DFT results

compound  symmetry  functional  calculated band gap [eV]
NbIrSi  F-43m  GW (G0W0 from HSE06)  0.9